DFT results

| formula | symmetry | case | measured | theory | remark | result |
|---|---|---|---|---|---|---|
| La7Pd3 | P63mc | - | - | r²SCAN | - | electronic density of states near the Fermi level (within about 0.4 eV) 1.106 states/eV per atom |
| ordered Si$_{1.5}$Ge$_{0.5}$C | No. 25 | biaxially strained by +0.8% in the (010) plane | - | PBE+D3(BJ) | - | electronic density of states near the Fermi level (within about 0.4 eV) 0.139 states/eV per atom |
| WMo3N4 | Fmm2 | - | - | PBE | - | electronic density of states near the Fermi level (within about 0.4 eV) 0.458 states/eV per atom; maximum zone-centre vibrational frequency of the computational cell 606.8 cm-1; total-energy difference E − E(ordered C2/m) -0.845 meV per atom |
| TaNb5P6 | Imm2 | +2.4% biaxial strain in the (010) plane | - | LDA | - | electronic density of states near the Fermi level (within about 0.4 eV) 0.288 states/eV per atom |
| CoNi3Si8 | Pmmm | +3.38% shear strain between [001] and [100] | - | PBE | - | electronic density of states near the Fermi level (within about 0.4 eV) 0.182 states/eV per atom |
| TaNbVN3 | P-6m2 | P-6m2 order with 0% unlike pairs | - | revPBE | - | electronic density of states near the Fermi level (within about 0.4 eV) 0.160 states/eV per atom |
| Co$_{3}$NiSi$_{8}$ | No. 47 | - | - | TPSS | - | electronic density of states near the Fermi level (within about 0.4 eV) 0.270 states/eV per atom |
| ordered Sn$_{0.5}$Ge$_{0.5}$Se$_{2}$ | No. 164 | - | - | rev-vdW-DF2 | - | electronic density of states near the Fermi level (within about 0.4 eV) 0.302 states/eV per atom |
| InAl11 | Amm2 | - | - | RPBE | - | electronic density of states near the Fermi level (within about 0.4 eV) 0.404 states/eV per atom |
| La$_{7}$Ni$_{3}$ | No. 186 | - | - | WC | - | electronic density of states near the Fermi level (within about 0.4 eV) 1.165 states/eV per atom |
| Cu$_{6}$Al$_{5}$ | No. 15 | biaxially strained by +3% in the (001) plane | - | PBEsol | - | electronic density of states near the Fermi level (within about 0.4 eV) 0.334 states/eV per atom; strain energy E$_{s}$ 9.759 meV per atom; mean in-plane stress (negative in compression) 3.290 GPa |
| Sn$_{11}$VO$_{24}$ | No. 25 | fixed Zr$_{11}$VO$_{24}$ cell | - | r²SCAN | doubtful | electronic density of states near the Fermi level (within about 0.4 eV) 0.090 states/eV per atom |
| Ta$_{2}$WReS$_{8}$ | No. 25 | biaxially strained by +2% in the (010) plane | - | LDA | - | electronic density of states near the Fermi level (within about 0.4 eV) 0.217 states/eV per atom |
| ordered Ta$_{0.5}$Nb$_{0.5}$WAs$_{4}$ | No. 8 | - | - | LDA | - | electronic density of states near the Fermi level (within about 0.4 eV) 0.345 states/eV per atom |
| H$_{2}$MnFeO$_{4}$ | No. 26 | under 2 GPa | - | SCAN | - | electronic density of states near the Fermi level (within about 0.4 eV) 0.206 states/eV per atom; spin polarisation in the vicinity of the Fermi level -100 %; largest local spin magnetic moment μ$_{spin}$ 3.990 μ_B |
| ordered Zr$_{0.5}$Ti$_{0.5}$Si$_{2}$ | No. 59 | +3% biaxial strain in (010), no Poisson relaxation | - | r²SCAN | - | electronic density of states near the Fermi level (within about 0.4 eV) 0.273 states/eV per atom; strain energy E$_{s}$ 23.74 meV per atom; mean in-plane stress (negative in compression) 7.818 GPa |
| TiTa$_{2}$Co$_{9}$ | No. 123 | under 10 GPa | - | LDA | - | electronic density of states near the Fermi level (within about 0.4 eV) 1.086 states/eV per atom |
| Ru$_{3}$PtNi$_{3}$Ge$_{4}$ | No. 156 | biaxially strained by -2.25% in the (0001) plane | - | r²SCAN | - | electronic density of states near the Fermi level (within about 0.4 eV) 0.665 states/eV per atom |
| MnZn$_{3}$ | No. 123 | - | MnZn3 (α): ordered moment = 2.5 μB (for Mn, neutron diffraction) | vdW-DF2 | - | electronic density of states near the Fermi level (within about 0.4 eV) 0.430 states/eV per atom; largest local spin magnetic moment μ$_{spin}$ 3.021 μ_B |
| TiMo2Co2Si3 | Cmcm | at 6 GPa | - | PBE | - | electronic density of states near the Fermi level (within about 0.4 eV) 0.501 states/eV per atom |
| ZrTi5N6 | C2/m | +1.2% uniaxial strain along [100] | - | revTPSS | - | electronic density of states near the Fermi level (within about 0.4 eV) 0.407 states/eV per atom |
| BaWP$_{2}$O$_{8}$ | No. 12 | - | - | PBEsol | doubtful | electronic density of states near the Fermi level (within about 0.4 eV) 0.518 states/eV per atom |
| Nb3WO8 | P2/m | -1% biaxial strain in the (001) plane | - | SCAN | - | electronic density of states near the Fermi level (within about 0.4 eV) 0.395 states/eV per atom |
| Nb$_{4}$NiSi | No. 124 | - | - | PBEsol | - | electronic density of states near the Fermi level (within about 0.4 eV) 0.857 states/eV per atom |